Relaxed structures from a DFT study of Ge at the coincidence interface of Ru(0001) with β-Si3N4(0001)

They can include metastable forms and reference structures, such as a clean host or a free molecule. Learned potentials proposed many of the starting structures, and made any amorphous part.

A periodic cell (GeN96Ru149Si72), relaxed in r2SCAN with the first 67 atoms held:
318
Lattice="13.5215 0 0 -6.7608 11.71 0 0 0 24.551" pbc="T T T"
Ru 2.24 0.791 0.638
Ru 4.955 5.45 0.638
Ru -3.128 5.488 0.618
Ru -0.438 5.472 0.638
Ru 6.314 7.772 0.618
Ru -3.189 10.163 0.618
Ru 4.944 0.763 0.735
Ru -0.457 0.888 0.662
Ru -1.814 3.144 0.735
Ru 6.22 3.066 0.662
Ru 9.002 3.11 0.68
Ru 7.588 5.405 0.707
Ru -1.715 7.775 0.707
Ru 0.995 7.759 0.662
Ru 3.627 7.806 0.735
Ru -0.434 10.147 0.68
Ru -5.877 10.243 0.707
Ru 4.95 10.166 0.68
Ru 7.614 0.785 0.839
Ru 10.392 0.82 0.839
Ru 3.578 3.05 0.823
Ru 0.849 3.183 0.823
Ru 2.329 5.48 0.823
Ru -4.508 7.808 0.788
Ru 2.273 10.108 0.839
N 11.282 1.07 21.818
N 2.063 1.39 21.819
N 6.953 1.432 21.818
N 4.525 4.998 21.819
N 0.169 5.326 21.819
N 8.827 5.316 21.804
N -2.257 8.893 21.804
N 2.044 9.211 21.818
N 6.948 9.215 21.804
Si 9.543 3.704 21.879
Si -1.563 5.524 21.944
Si 5.563 6.399 21.944
Si 5.194 9.401 21.879
Si -1.219 10.318 21.879
Si -4.003 11.5 21.944
N 4.497 0.027 22.009
Si 5.221 1.648 21.953
Si -1.186 2.462 21.953
N -2.228 3.9 22.009
Si 2.723 7.603 21.953
N 4.488 7.787 22.009
N 9.013 0.001 23.216
Si 10.805 0.17 23.215
Si 7.971 1.469 23.215
N 8.974 2.833 23.203
N 2.252 3.904 23.213
Si 8.375 6.158 23.232
N -4.508 7.808 23.184
Si -2.761 8.08 23.232
Si 7.904 9.185 23.232
Si 1.502 10.075 23.215
N -0.181 10.261 23.203
N 4.724 10.329 23.203
Si 1.597 2.174 23.281
Si 4.079 4.202 23.281
Si 1.082 5.337 23.281
N -0.166 2.264 23.372
N 4.882 2.631 23.372
N -2.109 6.414 23.38
N 6.606 6.427 23.38
N 2.041 6.818 23.372
N -4.501 10.583 23.38
Ru 10.34 3.918 2.734
Ru 4.986 8.602 2.736
Ru -1.803 10.901 2.737
Ru 0.914 1.542 2.778
Ru 3.596 1.509 2.806
Ru 6.289 1.57 2.787
Ru 11.736 1.578 2.788
Ru -0.493 3.939 2.805
Ru 2.253 3.905 2.82
Ru 4.967 3.926 2.777
Ru 7.652 3.888 2.758
Ru -1.826 6.238 2.84
Ru 0.878 6.246 2.78
Ru 9.011 6.203 2.766
Ru 3.656 6.265 2.808
Ru 6.313 6.272 2.837
Ru -3.114 8.61 2.754
Ru -0.434 8.586 2.764
Ru 2.257 8.568 2.787
Ru 7.624 8.614 2.753
Ru -4.487 10.918 2.841
Ru 6.3 10.947 2.763
Ru 8.994 1.584 2.864
Ru 0.894 10.902 2.863
Ru 3.633 10.939 2.862
Ru -0.453 0.783 4.924
Ru 2.249 0.778 4.908
Ru 4.96 0.772 4.935
Ru 7.644 0.778 4.933
Ru 10.369 0.794 4.932
Ru 0.886 3.117 4.925
Ru 3.615 3.116 4.927
Ru 6.305 3.117 4.921
Ru 9.014 3.141 4.931
Ru 11.71 3.119 4.932
Ru -0.454 5.469 4.908
Ru 2.251 5.478 4.925
Ru 4.957 5.463 4.907
Ru 7.661 5.456 4.898
Ru 10.355 5.453 4.913
Ru -4.51 7.811 4.899
Ru -1.803 7.816 4.915
Ru 0.9 7.806 4.93
Ru 3.607 7.815 4.935
Ru 6.301 7.821 4.927
Ru -3.143 10.149 4.916
Ru -0.472 10.139 4.926
Ru 2.259 10.135 4.934
Ru 4.973 10.134 4.923
Ru 7.648 10.152 4.9
Ru 2.254 3.908 7.048
Ru 7.669 3.899 7.044
Ru 9.018 6.26 7.031
Ru -3.165 8.591 7.039
Ru 7.668 8.583 7.041
Ru 11.736 1.548 7.088
Ru 0.9 1.566 7.091
Ru 3.61 1.583 7.091
Ru 6.312 1.584 7.089
Ru 9.02 1.561 7.088
Ru -0.435 3.889 7.101
Ru 4.954 3.9 7.091
Ru 10.376 3.881 7.053
Ru 0.903 6.244 7.092
Ru 3.584 6.242 7.089
Ru 6.305 6.248 7.059
Ru -1.799 6.252 7.075
Ru -0.459 8.594 7.074
Ru 2.233 8.581 7.09
Ru 4.941 8.589 7.074
Ru -4.514 10.931 7.08
Ru -1.792 10.944 7.071
Ru 0.896 10.931 7.088
Ru 3.603 10.923 7.085
Ru 6.303 10.924 7.066
Ru 7.734 5.45 9.092
Ru 10.321 5.456 9.109
Ru 6.32 7.813 9.147
Ru -3.156 10.14 9.141
Ru 7.622 10.103 9.143
Ru -0.43 0.744 9.248
Ru 2.25 0.804 9.162
Ru 7.661 0.791 9.213
Ru 10.376 0.764 9.207
Ru 4.968 0.853 9.215
Ru -1.741 3.081 9.197
Ru 9.016 3.119 9.201
Ru 6.333 3.168 9.243
Ru 4.937 5.448 9.153
Ru -0.44 5.457 9.165
Ru 0.854 7.804 9.247
Ru 3.539 7.775 9.214
Ru 9.01 7.794 9.163
Ru -1.842 7.858 9.163
Ru 2.237 10.144 9.218
Ru -0.448 10.15 9.215
Ru 4.945 10.15 9.21
Ru 0.904 3.09 9.265
Ru 3.635 3.14 9.264
Ru 2.219 5.487 9.268
Ru 6.394 6.25 11.099
Ru -1.906 6.258 11.126
Ru -4.52 10.875 11.11
Ru 9.044 1.519 11.25
Ru 10.491 3.863 11.22
Ru 4.906 8.471 11.22
Ru -1.884 11.028 11.217
Ru 11.715 1.438 11.274
Ru 6.445 1.663 11.286
Ru 2.26 3.906 11.259
Ru 7.741 3.987 11.307
Ru 0.786 6.223 11.35
Ru -0.561 8.542 11.332
Ru 7.604 8.601 11.314
Ru -3.129 8.658 11.33
Ru 2.124 8.653 11.287
Ru 6.39 10.843 11.323
Ru 3.549 10.931 11.267
Ru 0.934 10.981 11.271
Ru 0.973 1.507 11.361
Ru 3.565 1.656 11.379
Ru -0.351 3.887 11.377
Ru 4.977 3.988 11.356
Ru 3.564 6.164 11.377
Ge 9.032 6.329 11.62
N 2.108 1.391 13.222
N 4.529 5.027 13.223
N 0.165 5.292 13.223
N -2.147 8.769 13.231
N 7.016 9.373 13.233
N 11.316 1.209 13.323
N 6.829 1.389 13.322
Si 5.12 1.551 13.325
Si -1.197 2.595 13.331
Si 9.401 3.731 13.33
N 8.738 5.319 13.328
Si -1.563 5.584 13.288
Si 5.658 6.377 13.278
Si 2.883 7.553 13.326
N 2.171 9.118 13.323
Si 5.307 9.529 13.313
Si -1.144 10.165 13.306
Si -4.041 11.451 13.281
N 11.166 3.967 13.361
N 4.654 7.874 13.357
N -2.245 11.566 13.355
N 2.265 3.905 14.52
N 9.021 0.003 14.553
Si 10.773 0.255 14.625
Si 7.926 1.394 14.63
Si 1.58 2.296 14.621
Si 4.002 4.116 14.618
Si 1.214 5.303 14.618
N -4.498 7.816 14.602
Si -2.741 7.974 14.649
Si 8.002 9.253 14.649
Si 1.607 10.067 14.626
N -0.165 2.514 14.728
N 4.677 2.492 14.722
N 8.94 2.839 14.72
Si 8.29 6.218 14.714
N -2.031 6.393 14.748
N 2.28 6.702 14.722
N -0.15 10.225 14.706
N 4.751 10.363 14.707
N -4.505 10.655 14.747
N 6.566 6.383 14.759
N 4.526 0.004 16.111
N 11.274 1.057 16.114
N 2.032 1.434 16.1
N 6.979 1.427 16.116
Si 5.229 1.625 16.142
Si -1.199 2.473 16.143
Si 9.506 3.712 16.134
N -2.25 3.895 16.116
N 4.517 4.941 16.099
N 0.237 5.341 16.096
N 8.791 5.33 16.138
Si -1.525 5.51 16.147
Si 2.749 7.616 16.142
N 4.505 7.818 16.114
N -2.237 8.848 16.097
N 2.046 9.231 16.115
N 6.989 9.252 16.096
Si 5.229 9.438 16.12
Si -1.194 10.277 16.117
Si -3.995 11.535 16.146
Si 5.539 6.384 16.151
N 9.018 0.001 17.531
Si 10.775 0.196 17.538
Si 7.972 1.425 17.542
Si 1.544 2.289 17.54
N 2.258 3.905 17.523
Si 4.014 4.093 17.539
Si 1.217 5.332 17.539
N -4.504 7.81 17.531
Si -2.745 7.995 17.533
Si 7.978 9.241 17.534
Si 1.547 10.092 17.539
N -0.215 2.46 17.583
N 4.746 2.485 17.581
N 9.002 2.864 17.564
Si 8.298 6.196 17.559
N -2.009 6.383 17.579
N 6.534 6.367 17.587
N 2.243 6.769 17.581
N -0.215 10.264 17.555
N 4.747 10.295 17.555
N -4.513 10.681 17.578
N 4.507 0.004 19.029
N 11.289 1.037 18.982
N 2.02 1.424 18.984
N 6.983 1.451 18.982
Si 5.223 1.621 19.026
Si -1.205 2.477 19.027
Si 9.516 3.715 18.998
N -2.248 3.906 19.031
N 4.521 4.941 18.984
N 0.226 5.349 18.982
N 8.778 5.325 18.986
Si -1.534 5.521 19.024
Si 5.547 6.381 19.027
Si 2.748 7.617 19.027
N 4.506 7.806 19.032
N -2.236 8.844 18.97
N 2.015 9.225 18.982
N 6.985 9.258 18.969
Si 5.222 9.423 18.99
Si -1.21 10.287 18.99
Si -4.008 11.525 19.024
N 9.015 0.001 20.439
Si 10.777 0.182 20.408
Si 7.977 1.436 20.41
Si 1.54 2.287 20.419
N 9.02 2.864 20.423
N 2.253 3.905 20.442
Si 4.011 4.095 20.419
Si 1.21 5.332 20.419
Si 8.296 6.198 20.406
N -4.507 7.809 20.421
Si -2.752 7.994 20.398
Si 7.976 9.237 20.399
Si 1.529 10.094 20.408
N -0.23 10.282 20.421
N 4.733 10.275 20.42
N -0.215 2.463 20.471
N 4.737 2.487 20.47
N -2.028 6.383 20.467
N 6.54 6.377 20.47
N 2.24 6.764 20.47
N -4.511 10.668 20.467

A periodic cell (GeN96Ru149Si72), relaxed in r2SCAN with the first 67 atoms held:
318
Lattice="13.5215 0 0 -6.7608 11.71 0 0 0 24.551" pbc="T T T"
Ru 2.24 0.791 0.638
Ru 4.955 5.45 0.638
Ru -3.128 5.488 0.618
Ru -0.438 5.472 0.638
Ru 6.314 7.772 0.618
Ru -3.189 10.163 0.618
Ru 4.944 0.763 0.735
Ru -0.457 0.888 0.662
Ru -1.814 3.144 0.735
Ru 6.22 3.066 0.662
Ru 9.002 3.11 0.68
Ru 7.588 5.405 0.707
Ru -1.715 7.775 0.707
Ru 0.995 7.759 0.662
Ru 3.627 7.806 0.735
Ru -0.434 10.147 0.68
Ru -5.877 10.243 0.707
Ru 4.95 10.166 0.68
Ru 7.614 0.785 0.839
Ru 10.392 0.82 0.839
Ru 3.578 3.05 0.823
Ru 0.849 3.183 0.823
Ru 2.329 5.48 0.823
Ru -4.508 7.808 0.788
Ru 2.273 10.108 0.839
N 11.282 1.07 21.818
N 2.063 1.39 21.819
N 6.953 1.432 21.818
N 4.525 4.998 21.819
N 0.169 5.326 21.819
N 8.827 5.316 21.804
N -2.257 8.893 21.804
N 2.044 9.211 21.818
N 6.948 9.215 21.804
Si 9.543 3.704 21.879
Si -1.563 5.524 21.944
Si 5.563 6.399 21.944
Si 5.194 9.401 21.879
Si -1.219 10.318 21.879
Si -4.003 11.5 21.944
N 4.497 0.027 22.009
Si 5.221 1.648 21.953
Si -1.186 2.462 21.953
N -2.228 3.9 22.009
Si 2.723 7.603 21.953
N 4.488 7.787 22.009
N 9.013 0.001 23.216
Si 10.805 0.17 23.215
Si 7.971 1.469 23.215
N 8.974 2.833 23.203
N 2.252 3.904 23.213
Si 8.375 6.158 23.232
N -4.508 7.808 23.184
Si -2.761 8.08 23.232
Si 7.904 9.185 23.232
Si 1.502 10.075 23.215
N -0.181 10.261 23.203
N 4.724 10.329 23.203
Si 1.597 2.174 23.281
Si 4.079 4.202 23.281
Si 1.082 5.337 23.281
N -0.166 2.264 23.372
N 4.882 2.631 23.372
N -2.109 6.414 23.38
N 6.606 6.427 23.38
N 2.041 6.818 23.372
N -4.501 10.583 23.38
Ru 10.34 3.922 2.736
Ru 4.984 8.602 2.736
Ru -1.805 10.902 2.737
Ru 0.914 1.543 2.777
Ru 3.595 1.51 2.808
Ru 6.289 1.574 2.789
Ru 11.734 1.58 2.788
Ru -0.494 3.941 2.807
Ru 2.253 3.906 2.82
Ru 4.967 3.928 2.779
Ru 7.65 3.891 2.761
Ru -1.828 6.237 2.845
Ru 0.877 6.246 2.78
Ru 9.011 6.203 2.756
Ru 3.657 6.265 2.806
Ru -3.118 8.609 2.758
Ru -0.432 8.588 2.764
Ru 2.259 8.567 2.787
Ru 7.624 8.615 2.755
Ru -4.488 10.918 2.844
Ru 6.3 10.948 2.763
Ru 8.993 1.584 2.862
Ru 6.313 6.272 2.851
Ru 0.894 10.903 2.863
Ru 3.632 10.941 2.862
Ru 2.247 0.779 4.909
Ru 4.959 0.775 4.936
Ru 7.642 0.783 4.933
Ru 10.366 0.798 4.931
Ru 13.065 0.784 4.923
Ru 0.885 3.119 4.923
Ru 3.614 3.115 4.927
Ru 6.306 3.122 4.936
Ru 9.011 3.144 4.923
Ru 11.703 3.124 4.934
Ru -0.456 5.471 4.91
Ru 2.249 5.483 4.927
Ru 4.96 5.467 4.915
Ru 7.66 5.46 4.908
Ru 10.354 5.458 4.924
Ru -1.804 7.819 4.905
Ru 0.898 7.809 4.928
Ru 3.606 7.816 4.944
Ru 6.298 7.819 4.92
Ru 9.01 7.808 4.913
Ru -3.146 10.147 4.922
Ru -0.474 10.142 4.924
Ru 2.259 10.137 4.933
Ru 4.969 10.137 4.923
Ru 7.65 10.15 4.907
Ru 2.248 3.908 7.044
Ru 9.019 6.266 7.035
Ru 7.669 8.581 7.036
Ru 0.898 1.572 7.087
Ru 3.605 1.585 7.094
Ru 6.308 1.592 7.099
Ru 9.017 1.569 7.088
Ru 11.733 1.553 7.083
Ru -0.439 3.893 7.089
Ru 4.951 3.902 7.086
Ru 7.669 3.904 7.06
Ru 10.372 3.891 7.07
Ru 0.9 6.247 7.091
Ru 3.583 6.248 7.084
Ru 6.307 6.249 7.09
Ru -1.805 6.258 7.081
Ru -3.179 8.587 7.057
Ru -0.457 8.602 7.067
Ru 2.23 8.583 7.094
Ru 4.937 8.593 7.078
Ru -4.517 10.932 7.082
Ru -1.798 10.948 7.071
Ru 0.892 10.938 7.085
Ru 3.596 10.931 7.082
Ru 6.302 10.93 7.06
Ru 7.708 5.475 9.144
Ru 10.349 5.475 9.148
Ru -3.159 10.139 9.15
Ru 7.617 10.098 9.149
Ru -0.431 0.752 9.241
Ru 2.248 0.805 9.164
Ru 7.661 0.802 9.21
Ru 10.37 0.773 9.213
Ru 4.958 0.858 9.215
Ru -1.746 3.08 9.206
Ru 9.009 3.123 9.205
Ru -0.439 5.459 9.161
Ru 4.941 5.464 9.164
Ru 0.846 7.809 9.247
Ru 3.529 7.772 9.211
Ru 6.308 7.807 9.159
Ru 9.003 7.804 9.237
Ru -1.831 7.871 9.151
Ru -0.449 10.164 9.21
Ru 2.23 10.152 9.21
Ru 4.943 10.164 9.192
Ru 0.896 3.093 9.259
Ru 3.631 3.143 9.256
Ru 6.323 3.176 9.251
Ru 2.219 5.487 9.256
Ru -1.852 6.291 11.115
Ru -4.527 10.867 11.114
Ru 2.25 3.909 11.248
Ru 10.505 3.911 11.213
Ge 6.461 6.264 11.178
Ru 4.846 8.527 11.214
Ru 3.564 10.908 11.248
Ru -1.881 11.041 11.217
Ru 11.725 1.422 11.284
Ru 9.026 1.546 11.255
Ru 6.426 1.651 11.29
Ru 7.738 3.951 11.336
Ru 9.112 6.205 11.332
Ru -3.127 8.636 11.319
Ru -0.556 8.589 11.327
Ru 7.64 8.64 11.314
Ru 2.118 8.663 11.285
Ru 6.366 10.867 11.305
Ru 0.925 10.993 11.261
Ru 0.969 1.509 11.359
Ru 3.573 1.683 11.38
Ru -0.347 3.888 11.384
Ru 4.96 3.966 11.354
Ru 0.822 6.213 11.351
Ru 3.481 6.193 11.378
N 2.102 1.391 13.224
N 4.518 5.021 13.22
N 0.155 5.286 13.222
N 8.682 5.291 13.226
N -2.146 8.77 13.228
N 11.329 1.204 13.323
N 6.817 1.367 13.326
Si 5.111 1.546 13.331
Si -1.205 2.607 13.33
Si 9.378 3.716 13.31
Si -1.578 5.584 13.281
Si 5.587 6.376 13.332
Si 2.847 7.543 13.328
N 4.631 7.866 13.335
N 2.154 9.109 13.326
N 7.012 9.326 13.251
Si 5.313 9.52 13.314
Si -1.15 10.168 13.311
Si -4.052 11.449 13.28
N 11.141 3.972 13.354
N -2.256 11.563 13.355
N 2.261 3.903 14.522
N 2.261 11.706 14.549
Si 10.775 0.249 14.623
Si 7.922 1.383 14.627
Si 1.573 2.294 14.62
Si 3.995 4.11 14.622
Si 1.203 5.296 14.621
Si 8.297 6.202 14.644
N -4.495 7.802 14.59
Si -2.742 7.969 14.641
Si 1.603 10.064 14.627
N -0.171 2.521 14.727
N 4.674 2.49 14.726
N 8.936 2.827 14.711
N -2.036 6.387 14.745
N 6.564 6.378 14.744
N 2.268 6.696 14.731
Si 8.004 9.237 14.652
N -0.153 10.226 14.709
N 4.75 10.354 14.707
N -4.511 10.648 14.747
N 4.521 0 16.112
N 11.275 1.051 16.112
N 2.026 1.431 16.099
N 6.977 1.421 16.116
Si 5.227 1.621 16.144
Si -1.201 2.47 16.142
Si 9.502 3.706 16.12
N 11.267 3.89 16.111
N 4.518 4.938 16.098
N 0.231 5.335 16.099
N 8.785 5.325 16.095
Si -1.53 5.505 16.145
Si 2.746 7.612 16.145
N 4.506 7.81 16.109
N -2.238 8.843 16.093
N 2.045 9.228 16.116
N 6.99 9.241 16.1
Si 5.231 9.433 16.119
Si -1.197 10.273 16.119
Si -4 11.53 16.145
Si 5.542 6.379 16.154
Si 10.775 0.192 17.537
Si 7.971 1.423 17.54
Si 1.541 2.287 17.539
N 2.257 3.903 17.522
Si 4.014 4.09 17.54
Si 1.214 5.329 17.54
Si 8.303 6.191 17.532
N -4.502 7.806 17.523
Si -2.744 7.992 17.529
Si 7.978 9.235 17.535
Si 1.546 10.09 17.539
N 2.257 11.709 17.53
N -0.217 2.458 17.582
N 4.745 2.483 17.581
N 8.999 2.864 17.556
N -2.013 6.379 17.577
N 6.539 6.36 17.581
N 2.242 6.766 17.583
N -0.216 10.261 17.555
N 4.747 10.29 17.554
N -4.515 10.678 17.58
N 4.507 0.002 19.029
N 11.289 1.034 18.98
N 2.019 1.423 18.984
N 6.983 1.45 18.982
Si 5.223 1.619 19.027
Si -1.206 2.475 19.026
Si 9.515 3.713 18.991
N -2.249 3.904 19.029
N 4.523 4.939 18.983
N 0.225 5.348 18.983
N 8.779 5.324 18.97
Si -1.536 5.519 19.023
Si 5.55 6.378 19.025
Si 2.749 7.615 19.028
N 4.508 7.803 19.028
N -2.236 8.841 18.968
N 2.016 9.224 18.982
N 6.986 9.253 18.971
Si 5.223 9.421 18.99
Si -1.21 10.285 18.99
Si -4.009 11.523 19.024
N 9.014 0 20.439
Si 10.777 0.181 20.408
Si 7.977 1.437 20.409
Si 1.539 2.286 20.418
N 9.019 2.866 20.42
N 2.254 3.904 20.441
Si 4.012 4.094 20.419
Si 1.209 5.331 20.419
Si 8.298 6.195 20.398
N -4.506 7.808 20.418
Si -2.751 7.993 20.397
Si 7.977 9.235 20.4
Si 1.529 10.094 20.408
N -0.23 10.281 20.42
N 4.733 10.274 20.419
N -0.216 2.462 20.471
N 4.737 2.486 20.47
N -2.029 6.382 20.466
N 6.541 6.374 20.467
N 2.241 6.763 20.471
N -4.511 10.666 20.467

A periodic cell (GeN96Ru149Si72), relaxed in r2SCAN with the first 67 atoms held:
318
Lattice="13.5215 0 0 -6.7608 11.71 0 0 0 24.551" pbc="T T T"
Ru 2.24 0.791 0.638
Ru 4.955 5.45 0.638
Ru -3.128 5.488 0.618
Ru -0.438 5.472 0.638
Ru 6.314 7.772 0.618
Ru -3.189 10.163 0.618
Ru 4.944 0.763 0.735
Ru -0.457 0.888 0.662
Ru -1.814 3.144 0.735
Ru 6.22 3.066 0.662
Ru 9.002 3.11 0.68
Ru 7.588 5.405 0.707
Ru -1.715 7.775 0.707
Ru 0.995 7.759 0.662
Ru 3.627 7.806 0.735
Ru -0.434 10.147 0.68
Ru -5.877 10.243 0.707
Ru 4.95 10.166 0.68
Ru 7.614 0.785 0.839
Ru 10.392 0.82 0.839
Ru 3.578 3.05 0.823
Ru 0.849 3.183 0.823
Ru 2.329 5.48 0.823
Ru -4.508 7.808 0.788
Ru 2.273 10.108 0.839
N 11.282 1.07 21.818
N 2.063 1.39 21.819
N 6.953 1.432 21.818
N 4.525 4.998 21.819
N 0.169 5.326 21.819
N 8.827 5.316 21.804
N -2.257 8.893 21.804
N 2.044 9.211 21.818
N 6.948 9.215 21.804
Si 9.543 3.704 21.879
Si -1.563 5.524 21.944
Si 5.563 6.399 21.944
Si 5.194 9.401 21.879
Si -1.219 10.318 21.879
Si -4.003 11.5 21.944
N 4.497 0.027 22.009
Si 5.221 1.648 21.953
Si -1.186 2.462 21.953
N -2.228 3.9 22.009
Si 2.723 7.603 21.953
N 4.488 7.787 22.009
N 9.013 0.001 23.216
Si 10.805 0.17 23.215
Si 7.971 1.469 23.215
N 8.974 2.833 23.203
N 2.252 3.904 23.213
Si 8.375 6.158 23.232
N -4.508 7.808 23.184
Si -2.761 8.08 23.232
Si 7.904 9.185 23.232
Si 1.502 10.075 23.215
N -0.181 10.261 23.203
N 4.724 10.329 23.203
Si 1.597 2.174 23.281
Si 4.079 4.202 23.281
Si 1.082 5.337 23.281
N -0.166 2.264 23.372
N 4.882 2.631 23.372
N -2.109 6.414 23.38
N 6.606 6.427 23.38
N 2.041 6.818 23.372
N -4.501 10.583 23.38
Ru 10.341 3.921 2.737
Ru 4.985 8.602 2.737
Ru -1.801 10.903 2.744
Ru 0.921 1.539 2.785
Ru 3.589 1.505 2.808
Ru 6.29 1.57 2.786
Ru 11.735 1.578 2.786
Ru -0.493 3.941 2.803
Ru 2.256 3.908 2.826
Ru 4.968 3.927 2.778
Ru 7.65 3.89 2.762
Ru -1.825 6.235 2.844
Ru 0.88 6.246 2.78
Ru 9.012 6.202 2.757
Ru 3.656 6.265 2.81
Ru 6.313 6.269 2.842
Ru -3.113 8.605 2.755
Ru -0.43 8.587 2.764
Ru 2.259 8.568 2.787
Ru 7.624 8.612 2.755
Ru -4.484 10.918 2.847
Ru 6.299 10.947 2.773
Ru 8.995 1.583 2.865
Ru 0.896 10.902 2.864
Ru 3.634 10.94 2.863
Ru 2.252 0.776 4.94
Ru 4.964 0.771 4.932
Ru 7.647 0.78 4.934
Ru 10.368 0.796 4.934
Ru 13.063 0.784 4.92
Ru 0.885 3.123 4.916
Ru 3.617 3.118 4.921
Ru 6.31 3.122 4.929
Ru 9.015 3.143 4.925
Ru 11.705 3.124 4.937
Ru -0.453 5.469 4.911
Ru 2.253 5.477 4.93
Ru 4.962 5.463 4.912
Ru 7.665 5.457 4.905
Ru 10.357 5.453 4.92
Ru -4.507 7.806 4.902
Ru -1.8 7.813 4.904
Ru 0.903 7.805 4.929
Ru 3.608 7.816 4.937
Ru 6.304 7.815 4.922
Ru -3.137 10.14 4.91
Ru -0.473 10.141 4.925
Ru 2.262 10.136 4.935
Ru 4.973 10.134 4.926
Ru 7.648 10.144 4.898
Ru 9.019 6.265 7.044
Ru -3.166 8.58 7.04
Ru 7.672 8.573 7.041
Ru 0.9 1.566 7.053
Ru 3.605 1.579 7.062
Ru 6.314 1.587 7.087
Ru 9.021 1.561 7.093
Ru 11.739 1.55 7.089
Ru -0.433 3.894 7.096
Ru 2.256 3.905 7.054
Ru 4.953 3.903 7.091
Ru 7.67 3.903 7.069
Ru 10.378 3.888 7.074
Ru 0.908 6.248 7.092
Ru 3.588 6.244 7.095
Ru 6.313 6.243 7.088
Ru -1.796 6.258 7.09
Ru -0.452 8.596 7.066
Ru 2.234 8.583 7.093
Ru 4.94 8.587 7.073
Ru -4.519 10.923 7.054
Ru -1.79 10.949 7.071
Ru 0.899 10.935 7.083
Ru 3.603 10.927 7.088
Ru 6.297 10.925 7.058
Ru 10.35 5.474 9.149
Ru -3.136 10.134 9.142
Ru 13.085 0.734 9.248
Ge 2.233 0.835 9.194
Ru 4.968 0.85 9.215
Ru 7.649 0.798 9.218
Ru 10.387 0.771 9.216
Ru -1.741 3.079 9.21
Ru 9.018 3.116 9.21
Ru 6.33 3.165 9.249
Ru -0.423 5.449 9.168
Ru 4.931 5.441 9.168
Ru 7.729 5.458 9.155
Ru -4.51 7.814 9.232
Ru 3.539 7.779 9.215
Ru 6.328 7.826 9.152
Ru -1.838 7.884 9.158
Ru 2.237 10.149 9.217
Ru 7.596 10.084 9.152
Ru -0.445 10.158 9.208
Ru 4.944 10.152 9.211
Ru 0.914 3.106 9.271
Ru 3.638 3.159 9.279
Ru 2.225 5.485 9.268
Ru 0.854 7.806 9.251
Ru -1.842 6.287 11.109
Ru 6.364 6.27 11.108
Ru -4.524 10.913 11.09
Ru 10.499 3.917 11.216
Ru 4.898 8.478 11.221
Ru -1.874 11.037 11.222
Ru 11.729 1.415 11.287
Ru 9.042 1.514 11.261
Ru 6.433 1.647 11.286
Ru 2.255 3.917 11.277
Ru 7.692 4.006 11.333
Ru 9.044 6.192 11.312
Ru -0.552 8.582 11.333
Ru 7.604 8.591 11.313
Ru -3.126 8.65 11.312
Ru 2.126 8.658 11.287
Ru 6.369 10.845 11.349
Ru 3.54 10.938 11.265
Ru 0.933 10.983 11.264
Ru -0.356 3.914 11.354
Ru 4.983 4.011 11.352
Ru 0.826 6.223 11.359
Ru 3.542 6.171 11.385
Ru 0.922 1.547 11.458
Ru 3.57 1.669 11.452
N 2.12 1.399 13.234
N 4.509 5.037 13.227
N 0.16 5.313 13.226
N 8.68 5.282 13.227
N -2.149 8.77 13.225
N 7.004 9.384 13.223
N 11.31 1.214 13.322
N 6.804 1.397 13.323
Si 5.092 1.554 13.336
Si -1.18 2.589 13.318
Si 9.397 3.721 13.311
N 11.164 3.967 13.348
Si -1.575 5.588 13.281
Si 5.634 6.388 13.282
Si 2.869 7.56 13.332
N 2.16 9.124 13.322
Si 5.294 9.542 13.313
Si -1.152 10.166 13.314
Si -4.054 11.445 13.268
N 4.638 7.888 13.358
N -2.256 11.559 13.36
N 9.011 0.007 14.548
N 2.256 3.913 14.523
Si 10.763 0.262 14.628
Si 7.913 1.397 14.624
Si 1.578 2.302 14.628
Si 3.992 4.123 14.622
Si 1.206 5.312 14.621
Si 8.284 6.207 14.638
N -4.508 7.811 14.573
Si -2.752 7.972 14.637
Si 7.995 9.25 14.637
Si 1.601 10.071 14.627
N -0.167 2.517 14.73
N 4.666 2.499 14.732
N 8.939 2.832 14.706
N -2.046 6.39 14.743
N 6.56 6.385 14.745
N 2.273 6.709 14.727
N -0.155 10.229 14.709
N 4.74 10.37 14.711
N -4.514 10.653 14.741
N 4.519 0.005 16.111
N 11.268 1.061 16.115
N 2.028 1.435 16.103
N 6.973 1.43 16.114
Si 5.222 1.628 16.145
Si -1.204 2.477 16.142
Si 9.5 3.713 16.117
N 11.266 3.897 16.11
N 4.512 4.946 16.1
N 0.229 5.346 16.098
N 8.784 5.331 16.091
Si -1.533 5.511 16.142
Si 5.54 6.386 16.144
Si 2.747 7.62 16.145
N 4.503 7.82 16.112
N -2.244 8.847 16.089
N 2.043 9.235 16.115
N 6.984 9.251 16.089
Si 5.225 9.441 16.118
Si -1.201 10.277 16.118
Si -4.002 11.534 16.141
N 9.015 0.004 17.53
Si 10.772 0.198 17.538
Si 7.968 1.429 17.538
Si 1.54 2.291 17.542
N 2.254 3.907 17.523
Si 4.011 4.096 17.54
Si 1.212 5.334 17.539
Si 8.298 6.194 17.528
N -4.507 7.81 17.517
Si -2.749 7.996 17.527
Si 7.974 9.239 17.527
Si 1.543 10.095 17.539
N -0.219 2.462 17.582
N 4.741 2.488 17.584
N 8.997 2.869 17.554
N -2.015 6.383 17.577
N 6.535 6.365 17.579
N 2.24 6.772 17.582
N -0.219 10.264 17.554
N 4.745 10.297 17.555
N -4.518 10.681 17.576
N 4.505 0.004 19.029
N 11.287 1.038 18.982
N 2.017 1.425 18.985
N 6.981 1.453 18.981
Si 5.221 1.622 19.027
Si -1.208 2.478 19.027
Si 9.513 3.717 18.989
N -2.251 3.907 19.029
N 4.52 4.942 18.984
N 8.776 5.328 18.967
N 0.223 5.352 18.983
Si -1.538 5.522 19.022
Si 5.549 6.381 19.023
Si 2.748 7.618 19.027
N 4.507 7.807 19.029
N -2.239 8.844 18.966
N 2.014 9.227 18.981
N 6.984 9.256 18.966
Si 5.221 9.424 18.989
Si -1.213 10.287 18.989
Si -4.011 11.525 19.021
N 9.014 0.002 20.439
Si 10.776 0.182 20.408
Si 7.976 1.438 20.408
Si 1.538 2.288 20.419
N 9.018 2.868 20.419
N 2.253 3.905 20.442
Si 4.011 4.096 20.418
Si 1.209 5.333 20.418
Si 8.297 6.196 20.397
N -4.508 7.809 20.417
Si -2.753 7.994 20.396
Si 7.975 9.236 20.397
Si 1.528 10.095 20.408
N -0.231 10.282 20.42
N 4.733 10.275 20.42
N -0.217 2.464 20.471
N 4.736 2.487 20.471
N -2.03 6.383 20.466
N 6.54 6.375 20.467
N 2.24 6.764 20.47
N -4.512 10.667 20.466
